DFT results

PBEsol run on NbSiC2 (P3m1), Zr substituting for Nb (site 1 of 2), 1 in 8 finished: energy of substitution = -0.3 eV
PBEsol run on CNTi2 (Pmmn, No. 59), sulfur incorporated on the nitrogen sublattice, 1-in-8 replacement finished: energy of substitution = 2.4 eV